DFT results

MeOH adsorbed on bare AlN(10-10), coverage 1.08 per nm², intact | ωB97M-V//r2SCAN+rVV10 (remark: not checked against measurements; at best metastable, as a reacted form is lower in r2SCAN+rVV10) | ΔE_ads (negative means binding) -1.63 eV
CH3CH2CH3 adsorbed on the (131) surface of C54-phase TiSi2 with mixed Si/Ti termination (lattice parameters a < b < c) | rev-vdW-DF2 | change in zero-point energy upon adsorption 0.01 eV | net charge of the adsorbed species by Bader analysis -0.03 e | work function change upon adsorption at one adsorbate per 1.11 nm² -0.46 eV | highest harmonic vibrational frequency of the adsorbate 3020 cm-1
bare Cu(111) versus β-Si3N4(0001) with 6.0 OH and 6.0 NH per nm², initial uptake of dichlorobis(cyclopentadienyl)hafnium with no inhibitor, precursor at 10 Pa | transition-state theory on r2SCAN+rVV10 (no better than guessing on published processes) (remark: this method missed its lab check on sticking probabilities; first steps on ideal surfaces, not a film's selectivity; the limits are for a further step that takes 1 s or no time; the slab has a lower form; this approach missed its lab check on selectivity; uptake on Cu(111) may be too high; uptake on hydroxylated Si3N4 may be too low) | lower limit of log10 of the uptake rate on Cu(111) over that on hydroxylated Si3N4 at 150 °C 3.0 | lower limit of log10 of the uptake rate on Cu(111) over that on hydroxylated Si3N4 at 250 °C 0.5 | lower limit of log10 of the uptake rate on Cu(111) over that on hydroxylated Si3N4 at 350 °C 0.4 | upper limit of log10 of the uptake rate on Cu(111) over that on hydroxylated Si3N4 at 150 °C 6.1 | upper limit of log10 of the uptake rate on Cu(111) over that on hydroxylated Si3N4 at 250 °C 5.9 | upper limit of log10 of the uptake rate on Cu(111) over that on hydroxylated Si3N4 at 350 °C 5.5
chlorine–scandium neutral-atom pair in isolation, lowest-energy electronic solution found, vs. two non-interacting atoms | scalar-relativistic ωB97M-V (remark: not checked against measurements) | interaction energy at a separation of 1.6 Å 3.082 eV | interaction energy at a separation of 1.8 Å -1.931 eV | interaction energy at a separation of 2 Å -3.969 eV
cubic Ge in No. 227, recoil event initiated on the germanium sublattice, 4-fold coordinated by Ge, 144 atoms in the cell, 0 K, knock-on direction ≈3° from [111] and 3° from an outward bond vector, Ge atom 2.5 Å ahead and 0.1 Å off that line, one run with recoil energy 11.9 eV | r2SCAN molecular dynamics | time of maximum E_pot 174.0 fs | PKA displacement at the potential energy maximum 0.33 Å | shortest Ge-Ge interatomic distance in the supercell during the trajectory 1.74 Å
aqueous conversion of [Hf(C2H5NO2)(OH)4(H2O)] (distorted octahedral, singlet, ligand bound by 1 carboxyl O, protonated at amine N) to [Hf(C2H4NO2)(OH)3(H2O)] (octahedral, singlet, ligand bound by 1 amine N and 1 carboxyl O), balanced by liquid water; ligand, in any protonation state: glycinate | ωB97M-V/SMD//B3LYP-D4 with no outer waters (remark: not checked against measurements) | ΔG° at 25 °C -19.9 kJ mol⁻¹
V_Mo in free-standing monolayer 2H-MoSe2 | dielectric-dependent range-separated hybrid r2SCAN (remark: the defect holds the carrier little better than the perfect sheet does; a charge is only barely stable; such values missed their lab check) | (-/2-) CTL above the VBM 2.39 eV | (-/2-) CTL below the CBM 0.04 eV | (-1/-2) charge transition level relative to the vacuum level -3.59 eV
amorphous InGaZnO4 with 6.9 OH groups per square nanometer, reaction O-H* + O-W(NtBu)2(NMe2)* → (O)2W(NtBu)2* + HNMe2 (later ligand exchange; following O-H* + W(NtBu)2(NMe2)2 → O-W(NtBu)2(NMe2)* + HNMe2; the grafted W is bonded to one O and one OH of the surface), lateral cell area of 1.16 nm² | ωB97M-V//r2SCAN+rVV10 (remark: not checked against measurements; one patch of a glass that a learned potential made) | ΔE to the non-interacting products (reaction energy) 0.28 eV | ΔEr to the adsorbed product state, prior to desorption 0.65 eV
amorphous HfO2 surface bearing 6.7 OH groups per nm², reaction O-H* + HfCp(NMe2)3 → O-Hf(C5H5)(NMe2)2* + HNMe2 (HfCp(NMe2)3 = (cyclopentadienyl)tris(dimethylamido)hafnium) at a full inhibitor layer of isopropanol (bound by iPrOH + OH* → C3H7O* + H2O; 5.0 per nm²), less one molecule per cell,, slab cell with a surface area of 1.19 nm² | HSE06-D3(BJ)//r2SCAN+rVV10 (remark: not checked against measurements; from a constrained structure, not a true saddle; one patch of a glass that a learned potential made) | TS energy relative to separated reactants 3.70 eV | ETS − EIS, with the adsorbed state as initial state (IS) 4.45 eV | change in transition-state energy on inhibition, inhibited minus uninhibited, most favourable site on each surface 5.45 eV
a-In–Ga–Zn–O with cation ratio In:Ga:Zn = 1:3:6, In atom (bonded to 5 O; 3.66 Å from the defect) at an O vacancy (charge 0; the missing O was bonded to 1 In, 1 Ga and 1 Zn; nearest metals Ga at 1.7 Å, In at 1.8 Å, Zn at 2.5 Å, Zn at 3.3 Å and Zn at 3.5 Å) | r2SCAN (remark: not checked against measurements; a learned potential made the glass; with the core hole its sign may differ) | initial-state contribution to the In 1s binding energy shift from the average over In atoms in the defect-free film -0.12 eV | initial-state In 1s core-level shift (CLS) from the same atom's binding energy in the pristine structure 0.10 eV
nitrogen substituting for oxygen in amorphous indium gallium zinc oxide (In:Ga:Zn = 4:1:1), oxygen site, original nearest neighbors: Zn 2.02 Å, In 2.16 Å, In 2.16 Å, In 2.39 Å | DD-PBE0 (remark: a learned potential made the glass; not checked against measurements, and a related check on crystals missed; a single hole may be bound too weakly; one site in one model) | donor ionization energy (+/0) 1.10 eV | (0/-) CTL below the CBM 0.91 eV | (+/0) CTL above the VBM 1.81 eV | acceptor ionization energy (0/-) 2.00 eV
electron-impact ion-pair formation from gas-phase Ta(SH)3 yielding rearranged Ta(SH)2⁺ and the SH⁻ anion | B2GP-PLYP-D3(BJ)//ωB97X-D3(BJ) (remark: not checked against measurements; a ground state's spin is unsure; the neutral has a lower form) | thermodynamic threshold (T = 0 K) 7.67 eV